Computed values

Lu2BiO4I (P4mm) / optB86b-vdW / calculated density: 8.86 g/cm^3
MgNi3B2 (P6/mmm) / r2SCAN / calculated density: 6.08 g/cm^3 / energy above the convex hull of competing phases: 87 meV/atom / atomization energy per atom: 4.98 eV per atom / density of states at the Fermi level: 0.41 per eV per atom
Rb3CrSe4 (Fmm2) / r2SCAN / site magnetic moment (max.): 1.40 μ_B / magnetic polarization J: 0.04 T / spin polarization ratio at the Fermi energy (absolute value): 100 % / magnetic energy difference ΔE = E_other − E_FM (lowest-energy other order): 7 meV per magnetic atom
Rb2GaH3 (P-3m1) / HSEsol / E_f: -0.2 eV per atom
LiBeBO3 (P-1) / PBE / computed E_g^dir: 6.25 eV
TiV2Si (P42/mmc) / PBE / net magnetization: 0.0 Bohr magnetons per atom
CsAlVF6 (Imma) / r2SCAN+U / E_f: -3.5 eV per atom
SrPtP (P-6m2) / r2SCAN+rVV10 / volume: 22 Å³/atom
Cs2TeF6 (Fm-3m) / HSE06 / computed energy band gap: 5.4 eV
ZrOsTe (F-43m) / r2SCAN / net magnetization: 0.0 Bohr magnetons per atom
K2CuMnF6 (P4/mbm) / PBE+U / volume: 15 Å³/atom
high-temperature monoclinic BiPO4 / PBE / net magnetization: 0.0 Bohr magnetons per atom
ThScAs (I4/mmm) / r2SCAN / volume: 24 Å³/atom
CuNi2O3 (C2/m) / r2SCAN / E_f: -1.0 eV per atom
elpasolite Rb2NaCuF6 / r2SCAN / calculated density: 4.23 g/cm^3 / atomization energy per atom: 3.77 eV per atom
gamma-Fe2SiO4 / r2SCAN / E_f: -2.0 eV per atom [expt.: formation enthalpy -1471.5 kJ/mol (γ, spinel, 298 K, evaluated from phase equilibrium and calorimetric data)]
SrMg2Al2N4 (Cm) / HSE06 / E_f: -1.1 eV per atom
Pa2O5 (Cmmm) / r2SCAN / computed E_g^dir: 2.93 eV
LaMnNi2 (Fm-3m) / r2SCAN / calculated density: 7.28 g/cm^3 / energy above the convex hull of competing phases: 289 meV/atom / atomization energy per atom: 4.10 eV per atom / density of states at the Fermi level: 0.72 per eV per atom
HfSeS (P3m1) / r2SCAN+rVV10 / calculated density: 6.75 g/cm^3 / energy above the convex hull of competing phases: 2 meV/atom
RbNaAl2H4 (P21/m) / r2SCAN / net magnetization: 0.0 Bohr magnetons per atom
LiCaRh4B4 (F222) / r2SCAN / net magnetization: 0.0 Bohr magnetons per atom
Mn2S3 (R-3c) / r2SCAN / volume: 18 Å³/atom
NaCrF3 perovskite (P-1) / r2SCAN+U / calculated density: 3.45 g/cm^3 / energy above the convex hull of competing phases: 55 meV/atom
Hf2SnTeSe4 (P3m1) / r2SCAN+rVV10 / net magnetization: 0.0 Bohr magnetons per atom
vacancy-ordered double perovskite Rb2ZrCl6 (Fm-3m) / r2SCAN / calculated density: 2.96 g/cm^3 / atomization energy per atom: 3.95 eV per atom [expt.: density 2.94 g/cm³ (298 K)]
CaCoO2 (Fd-3m) / r2SCAN+U / volume: 12 Å³/atom
MnOsO4 (P21/c) / r2SCAN+U / degree of spin polarisation of a current flowing in the best direction: 0.0 % / max. AM spin splitting: 0.00 eV / average AM spin splitting: 0.000 eV / stabilization energy of the best altermagnetic state over the best non-altermagnetic state: -30.4 meV per magnetic atom
La5MgPdSi3 (Imm2) / r2SCAN / E_f: -0.7 eV per atom
Ba3Nb2S8 (R-3m) / PBE / net magnetization: 0.0 Bohr magnetons per atom
Sr6MgPdHg2 (Immm) / r2SCAN / net magnetization: 0.0 Bohr magnetons per atom
MoO2Cl2 (Fmm2) / PBE / volume: 24 Å³/atom